First-principles data

1L-PtTeS/1L-MoSSe
functional: r2SCAN+rVV10 with HSE06 band edges
remark: this method failed a lab check: barrier for holes
valence band lineup (bottom layer measured from the top layer): 0.734 eV

1L-HfS2/1L-TeO2
functional: r2SCAN+rVV10 with HSE06 band edges
remark: this method failed a lab check: barrier for holes
valence band lineup (bottom layer measured from the top layer): 0.277 eV

ZrSeS on PtSSe
functional: r2SCAN+rVV10 with HSE06 band edges
remark: this method failed a lab check: barrier for holes
valence band lineup (bottom layer measured from the top layer): 0.206 eV

1L-ZrSeS/1L-PdSe2
functional: r2SCAN+rVV10 with HSE06 band edges
remark: this method failed a lab check: barrier for holes
valence band lineup (bottom layer measured from the top layer): 0.204 eV

PtSeTe on WS2
functional: r2SCAN+rVV10 with HSE06 band edges
remark: this method failed a lab check: barrier for holes
valence band lineup (bottom layer measured from the top layer): -0.954 eV

1L-MgAl2S4/1L-HfNCl
functional: r2SCAN+rVV10 with HSE06 band edges
remark: this method failed a lab check: barrier for holes
valence band lineup (bottom layer measured from the top layer): -1.55 eV

1L-WSSe/1L-HfSe2
functional: r2SCAN+rVV10 with HSE06 band edges
remark: this method failed a lab check: barrier for holes
valence band lineup (bottom layer measured from the top layer): -0.625 eV

1L-BiOI/1L-TeO2
functional: r2SCAN+rVV10 with HSE06 band edges
remark: this method failed a lab check: barrier for holes
valence band lineup (bottom layer measured from the top layer): 0.192 eV

1L-ZrS2/1L-SiH
functional: r2SCAN+rVV10 with HSE06 band edges
remark: unreliable, as it has next to no gap; this method failed a lab check: barrier for holes
valence band lineup (bottom layer measured from the top layer): 1.47 eV

1L-TeO2/1L-GeS
functional: r2SCAN+rVV10 with HSE06 band edges
remark: this method failed a lab check: barrier for holes
valence band lineup (bottom layer measured from the top layer): 1.14 eV

ZrSSe on MoS2
functional: r2SCAN+rVV10 with HSE06 band edges
remark: this method failed a lab check: barrier for holes
valence band lineup (bottom layer measured from the top layer): 0.108 eV

MgPSe3 on PtTeSe
functional: r2SCAN+rVV10 with HSE06 band edges
remark: this method failed a lab check: barrier for holes
valence band lineup (bottom layer measured from the top layer): 1.02 eV

1L-PtTeS/1L-PtTe2
functional: r2SCAN+rVV10 with HSE06 band edges
remark: unreliable, as it has next to no gap; this method failed a lab check: barrier for holes
valence band lineup (bottom layer measured from the top layer): 1.32 eV

1L-MgAl2Se4/1L-MoTe2
functional: r2SCAN+rVV10 with HSE06 band edges
remark: this method failed a lab check: barrier for holes
valence band lineup (bottom layer measured from the top layer): 0.309 eV

1L-CdI2/1L-BiOI
functional: r2SCAN+rVV10 with HSE06 band edges
remark: this method failed a lab check: barrier for holes
valence band lineup (bottom layer measured from the top layer): -0.114 eV

1L-PtSeS/1L-PdS2
functional: r2SCAN+rVV10 with HSE06 band edges
remark: this method failed a lab check: barrier for holes
valence band lineup (bottom layer measured from the top layer): 0.381 eV

1L-In2Se3-up/1L-GaS
functional: r2SCAN+rVV10 with HSE06 band edges
remark: this method failed a lab check: barrier for holes
valence band lineup (bottom layer measured from the top layer): 0.0340 eV

1L-HfSeS/1L-PtSeTe
functional: r2SCAN+rVV10 with HSE06 band edges
remark: unreliable, as it has next to no gap; this method failed a lab check: barrier for holes
valence band lineup (bottom layer measured from the top layer): 1.20 eV

1L-WSSe/1L-MoTeS
functional: r2SCAN+rVV10 with HSE06 band edges
remark: this method failed a lab check: barrier for holes
valence band lineup (bottom layer measured from the top layer): -0.951 eV

1L-SiH/1L-In2Se3-oct
functional: r2SCAN+rVV10 with HSE06 band edges
remark: unreliable, as it has next to no gap; this method failed a lab check: barrier for holes
valence band lineup (bottom layer measured from the top layer): -1.17 eV

1L-MoTe2/1L-HfSe2
functional: r2SCAN+rVV10 with HSE06 band edges
remark: this method failed a lab check: barrier for holes
valence band lineup (bottom layer measured from the top layer): -0.715 eV

PtSeS on MoSeTe
functional: r2SCAN+rVV10 with HSE06 band edges
remark: this method failed a lab check: barrier for holes
valence band lineup (bottom layer measured from the top layer): 1.52 eV

1L-ZrS2/1L-MoxW1−xSe2 (x = 0.25)
functional: r2SCAN+rVV10 with HSE06 band edges
remark: this method failed a lab check: barrier for holes
valence band lineup (bottom layer measured from the top layer): 1.58 eV

1L-ZrSSe/1L-MoxW1−xSe2 (x = 0.25)
functional: r2SCAN+rVV10 with HSE06 band edges
remark: this method failed a lab check: barrier for holes
valence band lineup (bottom layer measured from the top layer): 0.927 eV

1L-PtO2/1L-GaSe
functional: r2SCAN+rVV10 with HSE06 band edges
remark: this method failed a lab check: barrier for holes
valence band lineup (bottom layer measured from the top layer): 1.79 eV

1L-HfS2/1L-MoxW1−xSe2 (x = 0.25)
functional: r2SCAN+rVV10 with HSE06 band edges
remark: this method failed a lab check: barrier for holes
valence band lineup (bottom layer measured from the top layer): 1.50 eV

WSSe on PdSe2
functional: r2SCAN+rVV10 with HSE06 band edges
remark: this method failed a lab check: barrier for holes
valence band lineup (bottom layer measured from the top layer): -0.705 eV

MoSe2 on WS2
functional: r2SCAN+rVV10 with HSE06 band edges
remark: this method failed a lab check: barrier for holes
valence band lineup (bottom layer measured from the top layer): -0.224 eV

1L-PtTeSe/1L-PtTe2
functional: r2SCAN+rVV10 with HSE06 band edges
remark: unreliable, as it has next to no gap; this method failed a lab check: barrier for holes
valence band lineup (bottom layer measured from the top layer): 0.802 eV

Mo0.75W0.25Se2 on MoTe2
functional: r2SCAN+rVV10 with HSE06 band edges
remark: this method failed a lab check: barrier for holes
valence band lineup (bottom layer measured from the top layer): 0.437 eV

1L-MoO3/1L-PdS2
functional: r2SCAN+rVV10 with HSE06 band edges
remark: unreliable, as it has next to no gap; this method failed a lab check: barrier for holes
valence band lineup (bottom layer measured from the top layer): 2.17 eV

1L-WS2/1L-PtSSe
functional: r2SCAN+rVV10 with HSE06 band edges
remark: this method failed a lab check: barrier for holes
valence band lineup (bottom layer measured from the top layer): -0.159 eV